Computed values

Compound & Symmetry & System & Method & Remark & Result \\
\hline
In$_2$O$_3$ in the amorphous state & - & O atom (bonded to 4 In; 3.60 Å from the defect) at two interstitial H from a split H2 (charge 0; as one H on metal and a hydroxyl; the metals nearest to either H are In at 1.7 Å, In at 2.7 Å, In at 2.8 Å, In at 2.9 Å and In at 3.2 Å) & LAK on r2SCAN geometries & such values missed their lab check; a learned potential made the glass; includes a lasting rearrangement of the glass & ¹⁷O quadrupole coupling constant (C_Q) -2.71 MHz \\
NbSi$_2$ & P6$_2$22, #180 & gallium impurity atoms dissolved, rich limits set by the pure elements or spontaneous vacancies, ignoring other compounds & RPBE on r2SCAN geometries & the same calculation in r2SCAN missed its lab check & Q (V_Si mechanism, equilibrium, Nb-rich, from the most stable site) 2.19 eV; equilibrium activation energy for diffusion by the Si vacancy mechanism, relative to its most stable site (Si-rich limit) 2.98 eV \\
amorphous In-Zn mixed oxide with a molar In-to-Zn ratio of 2:1 & - & O atom (neighbours In at 2.07 Å (which has 3 O), Zn at 2.20 Å (4 O), In at 2.21 Å (6 O), In at 2.21 Å (6 O); 3.89 Å from the defect) at an O vacancy holding one H (charge 0; as H on metal; the missing O was bonded to 3 In; nearest metals In at 2.1 Å, In at 2.2 Å, In at 2.8 Å, In at 2.9 Å and In at 3.5 Å) & LAK on r2SCAN geometries & a learned potential made the glass; the structure isn't a minimum in HSE06; this form is never the stable one in HSE06 & spin-up minus spin-down s-electron count in the atomic PAW sphere 0.005 electrons; l = 1 projected spin population in the atom's PAW augmentation sphere 0.082 electrons \\
GaAs (001) (beta2(2x4) reconstruction, otherwise clean) & - & reaction Al(CH3)2* → AlCH3* + CH3* (decomposition of an adsorbed fragment; the group's CH3 moves to a surface Ga atom that is two bonds from its site, and its Al atom bonds to a surface As atom that is bonded to its site) at a threefold atom at the trench's edge and the dimer atom that it bears (Ga-CH3 and As-Al(CH3)2), 2.55 nm² cell & HSE06-D3(BJ)//r2SCAN+rVV10 & not checked against measurements; the surface rearranged as it relaxed & ΔE$_{rxn}$ 0.55 eV \\
single Se atom on free-standing graphene, V6 pore, 6 rim C–H terminations (one H per rim atom) & - & - & rev-vdW-DF2 on r2SCAN+rVV10 geometries & barely checked against measurements & energy required to remove the atom from its most stable site to the free-atom state 1.18 eV \\
Mo(110)/a-SiO$_2$/Mo(110) MIM structure with 1.8 added oxygen atoms per nm² & - & added F atom (bonded to 2 Mo at 2.14 Å with an angle of 81°; 1.7 Å into the amorphous SiO2 from the electrode's outer plane) at interstitial F (1.7 Å into the amorphous SiO2 from the electrode's outer plane) in a stack & r2SCAN & one small model of the interface; the stack has a lower, rebuilt form & ground-state atoms-in-molecules (AIM) charge on F -0.73 e; increase in electron population on the core-hole atom from states within about 1 eV of the Fermi energy -0.03 \\
ligand-exchange pathway from RhHF$_5$ + SiH$_4$ to RhH$_2$F$_4$ + SiH$_3$F in the gas phase & - & - & ωB97X-D3(BJ) & a species has a lower, rearranged form; a species is a high-lying quartet, not what would really form & new Rh–H bond length in the first product 1.51 Å; Mayer bond order of the new Rh-H bond in the first product 0.87; partial atomic charge (Hirshfeld) on Rh in product 1 0.77 e \\
ordered Hf$_{0.5}$Zr$_{0.5}$O$_2$ & P2$_1$, #4 & Pd interstitial defect (Pd$_{i}$), an ordered alloy & HSE06 & a lower state may be missing; this method missed its lab check on levels & zero-phonon line energy E$_{ZPL}$ for capture of a hole by the defect with charge 0 2.94 eV; structural relaxation energy after a defect of charge 0 captures a hole 1.65 eV; average phonon energy for hole capture in charge state 0 42 meV; classical energy barrier for hole capture by multiphonon emission at charge 0 0.25 eV; luminescence band maximum for radiative capture of a hole by the defect with charge 0 1.29 eV; emission linewidth at 300 K for hole capture by the 0 charge state 0.75 eV \\